Simulation summary

When HfCl4 adsorbed on a full inhibitor layer of pinacolborane (bound by HBpin → BC6H12O2* + ½ H2; 2.7 per nm²) on clean Cu(111) (simulation cell cross-section 1.48 nm²) is calculated with r2SCAN+rVV10, the closest approach of the molecule's Hf to any inhibitor H atom is 3.26 Å, the elevation of the precursor's Hf above the highest non-hydrogen atom of the undisturbed layer is 3.2 Å and the q$_{Bader}$ of the adsorbed molecule is -0.03 e.
When H2 adsorbed on a full inhibitor layer of diethyl sulfide (bound by Et2S → C2H5S* + C2H5*; 2.5 per nm²) on clean Ru(0001) (simulation cell cross-section 1.57 nm²) is calculated with transition-state theory on optB88-vdW//r2SCAN+rVV10 (remark: r2SCAN+rVV10 missed its lab check on layers' densities and losses; a bond of the adsorbed molecule is much longer than in the gas; the reference surface relaxed to a lower form), the Arrhenius desorption activation energy of the intact molecule at 250 °C is 0.23 eV, the common logarithm of k$_{des}$ in s⁻¹ for the molecularly adsorbed species leaving intact at 150 °C is 11.7, the common logarithm of k$_{des}$ in s⁻¹ for the molecularly adsorbed species leaving intact at 250 °C is 12.3, the common logarithm of k$_{des}$ in s⁻¹ for the molecularly adsorbed species leaving intact at 350 °C is 12.6 and the common logarithm of k$_{des}$ in s⁻¹ for the molecularly adsorbed species leaving intact at 450 °C is 12.9.